HSE06-D3(BJ)//r2SCAN+rVV10 predicts that the ligand transfer F* + GeCl4 → Cl* + GeFCl3, which hands Cl to a top Hf atom (originally bonded to 6 F) on (100)-oriented HfF4 surface (surface unit cell of 1.52 nm²) (remark: not checked against measurements) has an adsorption energy before reaction (negative if bound) of -0.60 eV, a reaction energy at infinite separation of both reactants and products of 0.32 eV, a reaction energy with products still adsorbed, relative to the separated reactants of -0.32 eV and a desorption energy (E_des) of the gas-phase product of 0.64 eV.